amorphous HfO2 with a surface OH density of 6.7 nm⁻², Cl atom (bonded to Si; one of 2 alike) of intact adsorbed SiCl2, coverage 0.84 per nm² | PBEsol ΔSCF on r2SCAN+rVV10 geometries (remark: not checked against measurements; one small patch, and a learned potential made the glass; a bond of the surface opens) | Cl 2p3/2 binding energy shift relative to Cl bonded to Si in gas-phase SiCl2: -3.21 eV
clean Pt(111) surface, Cl atom (in ClH2Si; bonded to Si, and to Pt of the surface) of the adsorbed product of the step SiH2Cl2 → SiH2Cl* + Cl*, coverage 0.94 per nm² | r2SCAN ΔSCF on r2SCAN+rVV10 geometries (remark: not checked against measurements; the program warned about the relaxation's electronic state; the product may have lower forms) | Cl 2p3/2 binding energy shift relative to Cl bonded to Si in gas-phase SiH2Cl2 (work function of the adsorbate-free surface added): -2.03 eV | Cl 2p3/2 BE shift, initial-state part (adsorbate-free surface WF added, reference: Cl bonded to Si in gas-phase SiH2Cl2): 1.00 eV | electronic relaxation part of the work-function-corrected chlorine 2p3/2 XPS shift vs. Cl attached to Si in SiH2Cl2 vapour (Φ of the adsorbate-free surface added): -3.03 eV